DFT results

At the GGA-PBEsol level, NbZrCoSi2 [C2/m, no. 12] shows an average volume per atom of 15 Å3/atom.
At the HSE06 hybrid DFT level, MnCo2Mg3 [P4/mmm] (on the lattice of MnCo2Tl3) shows a compression modulus of 18 GPa.
According to HSE06 hybrid DFT, TlPbGeO3F [P-6m2, no. 187] (pressurized to 10 GPa) has a unit cell dimension a of 5.545 angstrom, a c of 4.542 angstrom, a ρ of 7.567 g/cm3, an average distance from each atom to its closest neighbor of 1.992 angstrom, a shortest bond length from Pb to its first coordination sphere of 2.271 angstrom and a d_max from Pb to its first coordination shell of 2.271 angstrom.
According to PBEsol+DMFT, Ni7Mg [Fm-3m, no. 225] (under biaxial strain of +1% in the (001) plane) has a largest persistent d-electron local moment in the paramagnet of 0.269 μ_B, an instantaneous d-shell moment (maximum over sites) of 1.029 μ_B and a QP mass enhancement of 2.158.
According to PET-OMat-S (machine-learned potential), BaAuP [P-6m2, no. 187] has a formation energy of -0.9 eV per atom.
According to PET-OMat-S (machine-learned potential), SrPdGa [P-62m, no. 189] (remark: without LO-TO splitting) has a top zone-centre optical mode of 160 cm⁻¹.
At the GGA-PBEsol level, yttrium phosphide [Pm-3m, no. 221] (remark: doubtful) shows a mean Fermi velocity ⟨v_F⟩ of 3.751 10⁵ m/s.
At the PET-OMat-S (machine-learned potential) level, Y4TiP5 [I4/m, no. 87] shows a compression modulus of 90 GPa.
According to GGA-PBEsol, Na2AuGaF6 [C2/m, no. 12] has a ρ of 4.852 g/cm3, an average distance from each atom to its closest neighbor of 2.002 angstrom, a unit cell dimension a of 6.986 angstrom, a cell length b of 8.669 angstrom, a c of 5.487 angstrom and a β (conventional cell) of 118.5 deg.
According to r2SCAN meta-GGA, Rh8Cu [I4/mmm, no. 139] (pressurized to 8 GPa) has an average volume per atom of 13 Å3/atom.
At the r2SCAN meta-GGA level, Ba2CdS3 [Pnma] (+3.6% shear strain between [100] and [001]) shows an average distance from each atom to its closest neighbor of 2.757 angstrom, a shortest bond length from Cd to its first coordination sphere of 2.525 angstrom and a d_max from Cd to its first coordination shell of 2.583 angstrom.
According to GGA-PBEsol, K4Au4SnPb [C2, no. 5] has a formation energy of -0.3 eV per atom.
According to r2SCAN meta-GGA, TiNbPb2As2 [P4mm, no. 99] has a ρ of 9.097 g/cm3, an average distance from each atom to its closest neighbor of 2.691 angstrom, a unit cell dimension a of 3.957 angstrom, a c of 8.220 angstrom and an average nearest-neighbor distance at the 8-coordinate Pb site of 2.953 angstrom.
At the PET-OMat-S (machine-learned potential) level, CrInAl2 [I4/mmm] shows a formation energy of 0.1 eV per atom.
At the GFN1-xTB (tight binding) level, PdNi7Si8 [Cm, no. 8] (remark: doubtful: it relaxed to a cell whose proportions differ from the given one's by over 8%) shows an average volume per atom of 14 Å3/atom.
According to optB88-vdW, CBr4N2S3 [Pna21, no. 33] has a lowest ω_opt(Γ) (< 0 if imaginary) of 28.48 cm⁻¹.
At the DFT-LDA level, V5Ru3 [P4/mmm, no. 123] (under biaxial strain of +2.25% in the (001) plane, other dimensions fixed) shows a density of states N(E) averaged over approximately E_F ± 0.2 eV of 1.181 states/eV per atom.
According to OFR2, Mg2SnHg2Se5 [R3m, no. 160] (remark: doubtful: it includes the strain energy of another functional's geometry) has a formation energy of -0.6 eV per atom.
At the HSE06+D3(BJ) level, Hf4Se7Te [P3m1] (-4.5% biaxial strain in the (0001) plane) shows a density of states N(E) averaged over approximately E_F ± 0.4 eV of 0.123 states/eV per atom.
At the r2SCAN meta-GGA level, FeCo8 [I4/mmm, no. 139] (uniaxial strain ε = +2% along [100]) shows a calculated energy band gap of 0.0 eV.
At the r2SCAN meta-GGA level, InLu5N6 [C2/m] (on the lattice of LaLu5N6) shows a calculated energy band gap of 1.2 eV.
At the PET-OMAD-S (machine-learned potential) level, ordered Mg0.5Cd0.5S [P3m1, no. 156] shows an average volume per atom of 24 Å3/atom.
According to GGA-PBEsol, CuNb [Pm-3m, no. 221] (in the unit cell of CuZr) has a density of states N(E) averaged over approximately E_F ± 0.2 eV of 0.770 states/eV per atom and a mean Fermi velocity ⟨v_F⟩ of 3.526 10⁵ m/s.
According to TM, HgZr2Mo [P4/mmm] (on the lattice of MgZr2Mo) has a density of states N(E) averaged over approximately E_F ± 0.2 eV of 0.830 states/eV per atom and a mean Fermi velocity ⟨v_F⟩ of 3.651 10⁵ m/s.
According to r2SCAN meta-GGA, Mn4AuAl5 [P4/mmm, no. 123] has a density of states N(E) averaged over approximately E_F ± 0.2 eV of 0.483 states/eV per atom, a spin polarization around the Fermi energy of -24.13 % and a largest local magnetic moment (spin contribution) of 2.953 μ_B.
According to GGA-PBEsol, Y4Ag2InGa [R-3m, no. 166] has a formation energy of -0.5 eV per atom.
According to GGA-PBEsol, CaIrCoSi2 [F222, no. 22] (I-4m2-type ordering) has a calculated energy band gap of 0.0 eV.
According to B3PW91, P2-sodium cobalt oxide (sheared by +4.5% between the [1-100] and [0001] axes) has a calculated minimum direct energy gap of 4.134 eV.
According to BEEF-vdW, Mn2Pt3 [I4/mmm, no. 139] (remark: not the ground state) has a net magnetization of 1.8 μB/atom.
At the HSE03 level, Mn3Fe3Pt2Ni2 [P4mm, no. 99] shows a density of states N(E) averaged over approximately E_F ± 0.2 eV of 0.354 states/eV per atom, a spin polarization around the Fermi energy of -34.84 % and a largest local magnetic moment (spin contribution) of 4.078 μ_B.
According to SevenNet-0 (machine-learned potential), YZrNO2 [I212121, no. 24] (pressurized to 12 GPa) has an average volume per atom of 13 Å3/atom.
At the WC level, Sc4O3 [I4/mmm, no. 139] shows a formation energy of -2.7 eV per atom.